{"formula": "MgSeO4", "sg": "Pnma, No. 62", "case": "point defect H(O) (site 3 of 3), substituted fraction x = 1/32", "xc": "DFT-PBEsol", "remark": "doubtful", "calculated widest gap near the Fermi level [eV]": 1.532}
{"formula": "Ti5P3", "sg": "P63/mcm, No. 193", "case": "point defect V(P)^×, in the phosphorus-rich limit, using a cell of 32 atoms", "xc": "DFT-PBEsol", "formation energy [eV]": 4.31}
{"formula": "Ba3Ca", "case": "(110) thin film, thickness ≈ 14 Å", "xc": "DFT-r2SCAN", "work function [eV]": 2.45}
{"formula": "In3Al4AsSb6", "sg": "Cm, No. 8", "case": "point defect Ga(Al) (site 3 of 4), substituted fraction x = 1/12", "xc": "DFT-r2SCAN", "lattice constant a [Å]": 7.679, "lattice constant b [Å]": 4.432, "lattice constant c [Å]": 25.50, "mean distance from the doped site to its 4 nearest neighbours [Å]": 2.682, "change in volume per atom [%]": -0.148}
{"formula": "Rb5NaO2Te", "sg": "P4/mmm", "case": "neutral Na vacancy, 36-atom cell", "xc": "RS-DDH", "remark": "doubtful", "calculated widest gap near the Fermi level [eV]": 1.011, "calculated gap between filled and empty levels [eV]": 1.011}
{"formula": "Sc3Rh7P4", "sg": "C2/m", "case": "neutral Sc vacancy (14-fold site), 28-atom cell", "xc": "DFT-PBEsol", "density of states within about 0.4 eV of the Fermi level [states/eV per atom]": 0.509}
{"formula": "MgSc2SnO6", "sg": "P-3m1, No. 164", "xc": "BLYP", "electron effective mass [m_e]": 0.60}
{"formula": "HgZn2Te3", "sg": "Imm2, No. 44", "xc": "DFT (LDA)", "bulk modulus [GPa]": 52}
{"formula": "BaPtPdIn2", "sg": "P4/nmm", "case": "(100) surface, 4.7 Å film", "xc": "DFT-r2SCAN", "mean distance to the nearest neighbour [Å]": 2.800, "distance between the film's outermost nuclei [Å]": 3.368, "shortest distance between two atoms [Å]": 2.677}
{"formula": "Mg3In2Sn3", "sg": "P-1", "xc": "DFT-r2SCAN", "remark": "doubtful: it relaxed to a cell whose proportions differ from the given one's by over 8%", "density of states within about 0.4 eV of the Fermi level [states/eV per atom]": 0.372}
{"formula": "Sr3Pd4Bi2Sb2", "sg": "P-3m1, No. 164", "case": "point defect Sn(Sb), x_Sn = 16.7%", "xc": "r2SCAN+D3(BJ)-ATM", "density of states within about 0.4 eV of the Fermi level [states/eV per atom]": 0.377}
{"formula": "YCuAl", "sg": "P-62m, No. 189", "case": "point defect V(Cu)^× (next to 3 Al and 6 Y), supercell of 27 atoms", "xc": "DFT-PBEsol", "density of states within about 0.4 eV of the Fermi level [states/eV per atom]": 0.609}
{"formula": "ScRhIn5", "sg": "P4/mmm, No. 123", "case": "point defect Nb(Sc), substituted fraction x = 1/4", "xc": "r2SCAN+SOC", "density of states within about 0.4 eV of the Fermi level [states/eV per atom]": 0.363}
{"formula": "LaAuZnAs2", "sg": "P3m1", "case": "(11-20) surface, 8.6 Å film", "xc": "rev-vdW-DF2", "electron affinity [eV]": 3.50}
{"formula": "MgHg4STe4", "sg": "Imm2", "xc": "DFT-PBEsol", "lowest optical phonon at the zone centre (negative if imaginary) [cm⁻¹]": 13.88}
{"formula": "MnV5B8", "sg": "C2, No. 5", "xc": "SevenNet-0 (machine-learned potential)", "formation energy [eV/atom]": -0.80}
{"formula": "Cd3Zn2Se4Te", "sg": "R3m, No. 160", "case": "point defect V(Zn)^× (next to 4 Se), vs. pure elements, 40 atoms/cell", "xc": "PET-OMat-S (machine-learned potential)", "formation energy [eV]": 2.60}
{"formula": "ZnW8N9", "sg": "R3m, No. 160", "case": "dopants close together", "xc": "DFT-r2SCAN", "remark": "doubtful: the average over energy may be far from the value at the Fermi level itself, and can even change the other way", "density of states within about 0.4 eV of the Fermi level [states/eV per atom]": 0.396}
{"formula": "SnSb3Te6", "sg": "Cm, No. 8", "xc": "HSE06+D3(BJ)", "calculated band gap [eV]": 0.00}
{"formula": "GaAlGe", "case": "(110) thin film, thickness: approx. 11 Å, indexing: ordered cell, substitution: Mg for outermost Al", "xc": "DFT-HSE06", "remark": "doubtful: this k-mesh is coarse for a metal", "work function [eV]": 3.66}
{"formula": "TaWN2", "sg": "Cmc21, No. 36", "case": "(110) face, 12.2 Å thick film", "xc": "r2SCAN+SOC", "work function [eV]": 3.89}
{"formula": "TiAlTa2C4", "sg": "P2/m, No. 10", "case": "point defect V(Ta)^× (site 2 of 2), supercell of 32 atoms", "xc": "rev-vdW-DF2", "density of states within about 0.4 eV of the Fermi level [states/eV per atom]": 0.237}
{"formula": "ZrIrCu", "sg": "Cmcm, No. 63", "case": "(100) face, 6.3 Å thick film", "xc": "r2SCAN+SOC", "work function [eV]": 4.40}
{"formula": "Al5P2As2Sb", "sg": "R3m, No. 160", "xc": "DFT (LDA)", "remark": "doubtful: it includes the strain energy of another functional's geometry", "formation energy [eV/atom]": -0.45}